Computed values

| Formula | Symmetry | Case | Method | Remark | Result |
|---|---|---|---|---|---|
| reaction H2* → 2 H* on Al-terminated RuAl(100) precovered with 1.9 tmm per nm² | - | 1.07 nm² cell, tmm: trimethylenemethane | rev-vdW-DF2 | this method missed its lab check on clean surfaces' barriers | activation barrier relative to the adsorbed reactant 0.79 eV; reverse barrier referenced to the products adsorbed separately 1.08 eV; transition-state energy relative to the gas-phase reactant 0.72 eV; TS energy shift, covered minus clean surface, gas-referenced -0.09 eV |
| dissociative electron attachment to gas-phase MoO₂Cl₂ yielding MoOCl₂⁻ + O | - | - | ωB97M-V//ωB97X-D3(BJ) | not checked against measurements; unsure, as CCSD(T) disagrees | thermochemical onset at 0 K 3.54 eV |
| amorphous SiO2 with 4.1 OH per nm² | - | full inhibitor layer of imidazole (bound by imidazole → imidazole*), 1.45 nm² cell, 4.8 molecules per nm² | transition-state theory on HSE06-D3(BJ)//r2SCAN+rVV10 | r2SCAN+rVV10 missed its lab check on layers' densities and losses; one patch of a glass that a learned potential made; the slab has a lower form; this layer may not form | log10 k_des (k_des in s⁻¹) for desorption of the intact molecule at 150 °C 8.4; log10 k_des (k_des in s⁻¹) for desorption of the intact molecule at 250 °C 10.1; log10 k_des (k_des in s⁻¹) for desorption of the intact molecule at 350 °C 11.2; log10 k_des (k_des in s⁻¹) for desorption of the intact molecule at 450 °C 11.9 |
| (011̄2) GaF₃ at the fivefold site | - | top Ga atom (originally bonded to 5 F) carrying 1 I (the surface has 1 F fewer), 2.01 nm² cell | r2SCAN+rVV10 | a state may be metastable | Ga Bader charge 2.10 e; outward movement of the Ga atom 0.17 Å; shortest Ga–surface bond length 1.88 Å; number of surface bonds retained by the Ga atom 5 |
| amorphous phase of InGaZnO₄ (270 K/ps quench) | - | Zn atom (with a share of the trapped electrons; neighbours O at 1.91, 1.94 and 1.94 Å; nearest metal Zn at 2.42 Å; 3.64 Å from the defect) at interstitial H (charge -1; as a hydroxyl; nearest metals In at 2.7 Å, In at 2.8 Å, Ga at 3.2 Å, In at 3.5 Å and Zn at 3.5 Å) | DFT (r2SCAN) | not checked against measurements; a learned potential made the glass; it may ionize in a larger cell; metals trap two of the electrons, and in HSE06 such forms are almost never as stable as charge +1; without the cell's charged background, about 0.2 eV higher per unit of positive charge; with the core hole its sign may differ | Zn 1s binding energy shift in the initial-state approximation, relative to the Zn mean in the pristine film 0.15 eV; defect-induced initial-state shift in the Zn 1s binding energy of the same atom 0.91 eV |
| gas-phase dissociation ZnMe(OAc) → Zn(OAc) + CH3 | - | - | r2SCAN-D4//ωB97X-D3(BJ) | not checked against measurements | energy required to break the bond at T = 0 K 2.92 eV |
| PdSi (palladium silicide) | Pnma | V_Si center | LAK + defect scattering theory | not checked against measurements | orientationally averaged specific residual resistivity (dilute limit) 17.9 μΩ cm per at.% |
| reaction Pt(CH₃)₂* + O* → Pt(CH₂)(CH₃)* + OH* on the Pt(111) surface | - | - | harmonic transition-state theory on optB88-vdW//rev-vdW-DF2 | the same calculation in rev-vdW-DF2 missed its lab check on barriers | base-10 logarithm of the per-site forward rate constant in s⁻¹ at 200 °C and unit coverages 0.3; base-10 logarithm of the per-site forward rate constant in s⁻¹ at 300 °C and unit coverages 2.3; base-10 logarithm of the per-site forward rate constant in s⁻¹ at 400 °C and unit coverages 3.7; log10 of the reverse reaction rate per site in s⁻¹ at unit coverages and 300 °C 1.3 |
| 4H-SiC | - | nearest-neighbor Nᵢ–Cᵢ pair, 4H polytype, charge -1, C1 symmetry, local vibrational mode: the 3rd highest of 7 | DFT (r2SCAN) | - | harmonic vibrational wavenumber 1085 cm-1; harmonic vibrational frequency with the defect's ¹⁴N replaced by ¹⁵N 1077 cm-1; ω_harm (¹²C → ¹³C at the defect's C) 1082 cm-1; harmonic wavenumber for ¹²C → ¹³C isotopic substitution at a site 1.45 Å from the N atom of the defect 1062 cm-1 |
| gas-phase reaction GaMe2(NMe2) → GaHMe2 + MeN=CH2 | - | - | CCSD(T)//PBE0-D3(BJ) | not checked against measurements | enthalpy of reaction at 298 K 146.2 kJ mol⁻¹ |
| Si(100) slab with Br surface coverage of 8.5 atoms per square nanometre, built from the bare p(2×2) surface with buckled dimers | - | removal of one surface atom as SiBr4(g), 1.18 nm² cell | r2SCAN+rVV10 | not checked against measurements; a rebuilt layer, which a real surface needn't reach; an upper bound | E_removal (easiest site found, any ligands from the surface) 2.08 eV |
| gaseous Ir(EtCp)⁻ | - | quartet, anion of: (ethylcyclopentadienyl)iridium | r2SCAN-D4//ωB97X-D3(BJ) | - | E_elec(S = 1/2) − E_elec(S = 3/2) 0.46 eV |
| bare Cu(111) | - | reaction Hf(NMe2)4 → C8H23HfN4* + H* (by C-H scission; Hf(NMe2)4 = tetrakis(dimethylamido)hafnium) at a full inhibitor layer of butylamine (bound by BuNH2 → C4H10N* + ½ H2; 6.1 per nm²), less one molecule per cell,, 1.48 nm² cell, gas at 10 Pa | transition-state theory on optB88-vdW//r2SCAN+rVV10 | not checked against measurements; a product has no bond to the surface, and might desorb; assumes that the H is carried off; with estimated vibrations | log10(r_net / s⁻¹) per site at 150 °C, competing reactions neglected -27.8; log10(r_net / s⁻¹) per site at 250 °C, competing reactions neglected -23.5; log10(r_net / s⁻¹) per site at 350 °C, competing reactions neglected -20.6 |
| rutile SnO₂ | P4₂/mnm | In_Sn center | hybrid DFT (HSE06) | a lower state may be missing; not checked against measurements | 0–0 transition energy for electron capture starting from charge state 0 2.34 eV; Franck–Condon shift for electron capture at charge 0 1.31 eV; average phonon energy for electron capture in charge state 0 48 meV; lower limit on the Huang–Rhys factor for electron capture by a center of charge 0 27.3; classical barrier for electron capture by multiphonon emission at a center of charge 0 0.20 eV; PL peak position for radiative electron capture by the 0 charge state 1.03 eV |
| amorphous Ga₂O₃ | - | O atom (bonded to 3 Ga; 3.23 Å from the defect) at an O vacancy (charge 0; the missing O was bonded to 3 Ga; nearest metals Ga at 1.5 Å, Ga at 1.6 Å, Ga at 2.2 Å, Ga at 3.4 Å and Ga at 3.5 Å) | LAK on r2SCAN geometries | such values missed their lab check; a learned potential made the glass | ¹⁷O C_Q 4.66 MHz |
| chain-C6 adsorbed on Al-terminated Al3Ta(110) | - | chain-C6: a chain of bare carbon atoms | rev-vdW-DF2 | this method missed its lab check | ΔE_form (ref. CH₄(g) and H₂(g)) 11.11 eV |
| the aqueous reaction H2O2 + GeH(OH)2(SiH3) → H2O + GeH(OH)2(OSiH3) | - | undissociated molecules at 1 mol/L in pure water, no explicit solvent | r2SCAN-D4/SMD//B3LYP-D4 | checked against only a few measurements | ΔG at 25 °C -447.9 kJ mol⁻¹ |
| H-covered Si0.5Ge0.5(001)-2×1, strained to the lattice of Si (−2.0%) | - | reaction H* + H* → H2(g) (recombinative desorption) at neighbouring atoms of two dimers in one row (Ge-H and Ge-H), 2.36 nm² cell | RPBE//r2SCAN+rVV10 | r2SCAN+rVV10 missed its lab check on barriers; no saddle was found; one random arrangement of the alloy | ΔE‡ 1.42 eV |
| surface reaction CH₃N(CH)CHCH(O)N(CH₃)CH₃_ads → CH₃N(C)CHCH(O)N(CH₃)CH₃_ads + H_ads on single-crystal Co(0001) | - | - | r2SCAN+rVV10//rev-vdW-DF2 | not checked against measurements | energy change of the surface reaction, each species adsorbed on its own -0.04 eV |
| the gas-phase dissociative ionization e⁻ + RhCl(PF3)2 → RhCl(PF3)⁺ + PF3 + 2 e⁻ | - | - | ωB97M-V//ωB97X-D3(BJ) | not checked against measurements | thermochemical onset at 0 K 10.51 eV |
| atomic P adsorbed on Si-terminated NbSi2(10-12) | - | - | r2SCAN+rVV10//rev-vdW-DF2 | the same calculation in rev-vdW-DF2 missed its lab check | ΔE_form (ref. PH₃(g) and H₂(g)) -1.45 eV |
| gaseous CuCl2 | - | name: copper dichloride | ωB97X-D3(BJ) | - | stockholder (Hirshfeld) charge on Cu 0.55 e; q_Hirshfeld per Cl atom -0.28 e; integrated spin density on the Cu atom (Hirshfeld partitioning) 0.57; Hirshfeld spin density on each chlorine atom 0.22 |
| Gd substituting for Hf paired with an O vacancy at the 180° domain wall on (010) in polar orthorhombic (Pca2₁) Hf₀.₅Zr₀.₅O₂ | - | with the tetragonal pattern reversed and the polar layers in register, which is locally Pbca, cations ordered in planes that alternate along c, charge +1, defect at (0, 0, 0) and (0.25, -0.25, 0.25) of the non-polar parent's cell, 3-fold O site, one defect per 53 Å² of wall, wall moving with oxygen crossing the cation plane | PBEsol on r2SCAN+rVV10 geometries | not checked against measurements; uncorrected for its images' field, which can attract the wall | Eb (wall step through the defect, easier direction) 0.836 eV; harder-direction activation barrier for a domain-wall step across the defect 0.970 eV; overall energy barrier for the domain wall to pass the defect, easier direction 0.923 eV; ΔE_barrier for the DW to pass the defect, overall, harder direction 0.970 eV |
| BaPd₂P₂ (barium palladium phosphide) | P4/mmm | r2SCAN structure | hybrid DFT (HSE06) | - | ⟨vF⟩ 10.2 ×10⁵ m/s |
| amorphous ternary oxide containing gallium and zinc in a mole ratio of 5 to 1 | - | O atom (bonded to 2 Ga and 1 Zn; 3.61 Å from the defect) at interstitial H (charge -1; as H on metal; nearest metals Ga at 1.5 Å, Ga at 2.0 Å, Ga at 3.2 Å, Zn at 3.3 Å and Ga at 3.6 Å) | LAK on r2SCAN geometries | such values missed their lab check; a learned potential made the glass; usually not the lowest form at this charge; includes a lasting rearrangement of the glass | ¹⁷O C_Q 5.16 MHz |
| t-HfO₂ (101) slab in vacuum (P42/nmc, 6 cation layers) | - | indexed on a 3.6 × 3.6 × 5.2 Å cell, 1×2 cell, bare, doped with 2 La for Hf and 1 O vacancy per 89 Å² cell, dopants in the second cation layer | one-shot HSE06 on r2SCAN+rVV10 orbitals and geometries | not checked against measurements; the doped film is only metastable | solution energy (hexagonal La₂O₃ consumed, monoclinic HfO₂ formed) -0.612 eV per La |
| amorphous HfO2 with 6.7 OH per nm² | - | reaction Hf(NMe2)4 → HfC8H24N4(H)* (in which the surface's O-H bond parts, with what it took from the surface in brackets; Hf(NMe2)4 = tetrakis(dimethylamido)hafnium) at a full inhibitor layer of 3-hexyne (bound by hexyne + H* → C6H11*; 2.5 per nm²), 1.19 nm² cell, gas at 10 Pa | transition-state theory on optB88-vdW//r2SCAN+rVV10 | not checked against measurements; a product has no bond to the surface, and might desorb; one patch of a glass that a learned potential made; the product can fall back, so it assumes a further step that takes 1 s; with estimated vibrations | log10(r_net / s⁻¹) per site at 150 °C, competing reactions neglected -15.0; log10(r_net / s⁻¹) per site at 250 °C, competing reactions neglected -16.1; log10(r_net / s⁻¹) per site at 350 °C, competing reactions neglected -16.9 |
| the gas-phase reaction In(OiPr)3 → In(OiPr)2 + OiPr | - | - | a collision-limit estimate on CCSD(T)//PBE0-D3(BJ) | not checked against measurements | log10 of the upper limit to the high-pressure-limit rate constant (s⁻¹) at 200 °C -14.3; log10 of the upper limit to the high-pressure-limit rate constant (s⁻¹) at 300 °C -8.1; log10 of the upper limit to the high-pressure-limit rate constant (s⁻¹) at 400 °C -3.8 |
| a Ge dangling bond (backed by two Si and one Ge) near the interface of SiO2 on relaxed Si0.5Ge0.5(001) | - | 1.4 Å into the Si0.5Ge0.5 from interface 1, total charge 0, reaction: Ge• + H2 → Ge-H + H | r2SCAN + transition-state theory with a kT/h prefactor | one path at one site in one model; the released atom ends up bonded, not free; the same calculation in HSE06 missed its lab check | log10(kf/s⁻¹) with zero-point energy correction at 125 °C -1.9; log10(kf/s⁻¹) with zero-point energy correction at 400 °C 4.4; base-10 logarithm of the reverse rate constant (s⁻¹) including zero-point energy at 125 °C 3.5; base-10 logarithm of the reverse rate constant (s⁻¹) including zero-point energy at 400 °C 7.6 |
| the gas-phase reaction Hf(nPr)(OMe)3 → HfH(OMe)3 + propene | - | - | PBE0-D3(BJ) | not checked against measurements | enthalpy of reaction at 298 K 116.8 kJ mol⁻¹; ΔS(298 K, 1 bar) for the reaction 159 J/(mol K) |
| reaction Ir(EtCp)* + H* → Ir* + EtCpH* on Ir(211) | - | EtCpH: 1-ethylcyclopentadiene | r2SCAN+rVV10//rev-vdW-DF2 | this method puts whole depositions too far uphill | energy change of the surface reaction, each species adsorbed on its own 0.47 eV |
| pristine NiAl (110) facet | - | F atom (in F5W; bonded to W; one of 2 alike) of reacted WF6 (split into F5W (on Al and Ni) and F (on Al)), coverage 1.08 per nm² | RPBE ΔSCF on r2SCAN+rVV10 geometries | its lab check passed, but had no case like this; other products may be lower | F 1s binding energy (referenced to the Fermi level, calibrated to one measured line) 684.51 eV |